| Compound | Method | Remark | Result |
|---|---|---|---|
| the reaction Ru(cyclo[C(CH2CH2)CHCHCHCH])(EtCp)* → Ru(EtCp)* + cyclo[C(CH2CH2)CHCHCHCH]* on Ru(10-11) | rev-vdW-DF2 | this method missed its lab check | activation energy (E<sub>a</sub>) relative to the adsorbed reactant state 0.22 eV |
| splitting of chemisorbed CHOH into adsorbed COH and a hydrogen adatom on Si-terminated Mo<sub>5</sub>Si<sub>3</sub>(110) | optB88-vdW//rev-vdW-DF2 | the same calculation in rev-vdW-DF2 missed its lab check | activation energy (E<sub>a</sub>) relative to the adsorbed reactant state 0.48 eV |
| CNH<sub>2</sub>* dissociation to CNH* + H* on the Ti<sub>5</sub>Si<sub>3</sub>(0001) surface exposing both Si and Ti | RPBE//rev-vdW-DF2 | its magnetic state may differ from rev-vdW-DF2's; the program warned about an electronic state; the barrier may be too low, as DFT didn't follow the whole path | activation energy (E<sub>a</sub>) relative to the adsorbed reactant state 0.89 eV |
| the reaction COOH* → CO2* + H* on Si-terminated NiSi2(111) | RPBE//rev-vdW-DF2 | - | activation energy (E<sub>a</sub>) relative to the adsorbed reactant state 1.05 eV |
| CH<sub>3</sub>CH<sub>2</sub>CH<sub>2</sub>C(a) → CH<sub>3</sub>CH<sub>2</sub>CHC(a) + H(a) on the Ir(211) facet | optB88-vdW//rev-vdW-DF2 | the same calculation in rev-vdW-DF2 missed its lab check | activation energy (E<sub>a</sub>) relative to the adsorbed reactant state 0.52 eV |
| CH<sub>2</sub>NH(ads) → CH<sub>2</sub>(ads) + NH(ads) on mixed-terminated (Al/Ir) IrAl(110) | r²SCAN+rVV10//rev-vdW-DF2 | the same calculation in rev-vdW-DF2 missed its lab check | activation energy (E<sub>a</sub>) relative to the adsorbed reactant state 0.97 eV; apparent activation energy relative to the gas-phase reactant -0.90 eV |
| CO<sub>2</sub>* dissociation to CO* + O* on the CoAl(110) surface exposing both Al and Co | r²SCAN+rVV10//rev-vdW-DF2 | the same calculation in rev-vdW-DF2 missed its lab check; the slab's lower magnetic state isn't used | activation energy (E<sub>a</sub>) relative to the adsorbed reactant state 0.23 eV; apparent activation energy relative to the gas-phase reactant -0.79 eV |
| CH<sub>3</sub>CH<sub>2</sub>CH<sub>2</sub>CH<sub>2</sub>(a) → CH<sub>3</sub>CH<sub>2</sub>CH<sub>2</sub>CH(a) + H(a) on the Ni(111) facet | r²SCAN+rVV10//rev-vdW-DF2 | the same calculation in rev-vdW-DF2 missed its lab check | activation energy (E<sub>a</sub>) relative to the adsorbed reactant state 0.51 eV |
| Ta(NH<sub>2</sub>)F<sub>3</sub>* + HF* formation from Ta(NH<sub>2</sub>)(HF)F<sub>3</sub>* on the (10-11) plane of ε-TaN with a terminating N layer | r²SCAN+rVV10//rev-vdW-DF2 | the same calculation in rev-vdW-DF2 missed its lab check; freeing the products takes more than this barrier; a reactant or product has no intact minimum | activation energy (E<sub>a</sub>) relative to the adsorbed reactant state 0.20 eV |
| splitting of chemisorbed HCHO into adsorbed CH<sub>2</sub> and an oxygen adatom on Si-terminated TaSi<sub>2</sub>(10-12) | optB88-vdW//rev-vdW-DF2 | the same calculation in rev-vdW-DF2 missed its lab check; the surface itself rearranges | activation energy (E<sub>a</sub>) relative to the adsorbed reactant state 0.79 eV; apparent activation energy relative to the gas-phase reactant -1.25 eV |
| HCHO(a) → CH<sub>2</sub>(a) + O(a) on the Pt(111) facet | RPBE//rev-vdW-DF2 | the reactant is unbound in this method, so this means little | activation energy (E<sub>a</sub>) relative to the adsorbed reactant state 1.53 eV |
| the reaction CHCHCHC* → CHCHC* + CH* on Al-terminated RuAl(100) | rev-vdW-DF2 | this method missed its lab check | activation energy (E<sub>a</sub>) relative to the adsorbed reactant state 1.33 eV |
| the reaction Ru(CH3C(CH2)C(CH2)CH2)* → Ru* + CH3C(CH2)C(CH2)CH2* on Ru/Si-terminated CsCl-type RuSi(110) | RPBE//rev-vdW-DF2 | a much lower path may exist; DFT didn't follow the whole path | activation energy (E<sub>a</sub>) relative to the adsorbed reactant state 2.95 eV |
| SiCl<sub>4</sub>(a) → SiCl<sub>3</sub>(a) + Cl(a) on the Co(0001) facet | rev-vdW-DF2 | this method missed its lab check; DFT didn't follow the whole path | activation energy (E<sub>a</sub>) relative to the adsorbed reactant state 0.44 eV; apparent activation energy relative to the gas-phase reactant 0.01 eV |
| splitting of surface-bound Mo(OH)Cl into surface-bound Mo(OH) and one chlorine adatom on the (001) face of beta-Mo<sub>2</sub>N terminated by molybdenum and nitrogen | r²SCAN+rVV10//rev-vdW-DF2 | the same calculation in rev-vdW-DF2 missed its lab check | activation energy (E<sub>a</sub>) relative to the adsorbed reactant state 0.78 eV |
| the reaction SiHCl2* → SiHCl* + Cl* on Si-terminated MnP-type RhSi(011) (axes b < a < c) | optB88-vdW//rev-vdW-DF2 | the same calculation in rev-vdW-DF2 missed its lab check | activation energy (E<sub>a</sub>) relative to the adsorbed reactant state 0.03 eV |